Calculated properties

| formula | space group | case | functional | remark | smallest-magnitude principal value of the ¹⁷O hyperfine tensor [MHz] | ¹⁷O principal hyperfine coupling constant (middle by magnitude) [MHz] | oxygen-17 hyperfine interaction tensor eigenvalue farthest from zero [MHz] | core contribution to the ¹⁷O Fermi contact term [MHz] |
|---|---|---|---|---|---|---|---|---|
| low quartz (silicon(IV) oxide) | - | F_{i}-F_{i} pair, charge -1, spin 1/2, about C1 symmetry, nucleus: O with 2 Si at 1.66 to 1.85 Å, with the most spin | DFT-HSE06 | this charge is never the stable one; HSE06, which gave the structure, may spread the hole too far | 36.7 | 37.1 | -239 | 77.1 |
| monoclinic hafnium(IV) oxide | P2_1/c | Ti_{i} center, charge +1, spin 1/2, about Ci symmetry, nucleus: O with 1 Ti at 2.02 Å and 3 Hf at 2.15 to 2.17 Å, 2.02 Å from the atom with the most spin, mean of 2 alike | DFT-HSE06 | - | 4.72 | 5.42 | -6.64 | 1.73 |
| corundum (aluminum(III) oxide) | - | Cu_{i} center, charge 0, spin 1/2, about C1 symmetry, nucleus: O with 3 Al at 1.80 to 1.89 Å and 1 Cu at 2.03 Å, 2.45 Å from the atom with the most spin | DFT-HSE06 | this charge is never the stable one | -177 | -177 | -233 | 12.5 |